DFT results

a-InGaO (In:Ga = 1:5), Ga atom (bonded to 4 O at 1.80 to 1.89 Å), defect-free, melt-quenched sample 3 | r²SCAN with semicore states (remark: such values missed their lab check; a learned potential made the glass) | C_Q (e²qQ/h) of ⁷¹Ga 19.1 MHz
non-crystalline Ga2O3, Ga atom (bonded to 4 O; 3.65 Å from the defect) at interstitial H (charge -1; as a hydroxyl; nearest metals Ga at 2.5 Å, Ga at 2.6 Å, Ga at 2.9 Å, Ga at 3.2 Å and Ga at 3.2 Å) | r2SCAN meta-GGA (remark: such values missed their lab check; a learned potential made the glass; it may ionize in a larger cell; metals trap two of the electrons) | C_Q (e²qQ/h) of ⁷¹Ga 17.8 MHz | electric-field-gradient (EFG) asymmetry η 0.54
a-InGaO (In:Ga = 1:2), Ga atom (neighbours O at 1.79, 1.86, 1.87 and 1.91 Å; nearest metal Ga at 3.20 Å; 2.1 Å from the defect) at an O vacancy (charge +2; the missing O was bonded to 3 Ga; nearest metals Ga at 1.9 Å, Ga at 2.1 Å, Ga at 2.4 Å, Ga at 3.1 Å and In at 3.3 Å) | LAK on r²SCAN geometries (remark: such values missed their lab check; a learned potential made the glass) | C_Q (e²qQ/h) of ⁷¹Ga -15.4 MHz | electric-field-gradient (EFG) asymmetry η 0.32
amorphous In-Ga-Zn-O (In:Ga:Zn = 1:4:1), Ga atom (bonded to 6 O; 3.47 Å from the defect) at interstitial H (charge +1; as a hydroxyl; nearest metals Ga at 2.3 Å, In at 2.8 Å, Ga at 3.0 Å, Zn at 3.1 Å and Ga at 3.2 Å) | HSE06 on r²SCAN geometries (remark: such values missed their lab check; a learned potential made the glass; includes a lasting rearrangement of the glass; the sign means little, as η is near 1) | C_Q (e²qQ/h) of ⁷¹Ga -18.3 MHz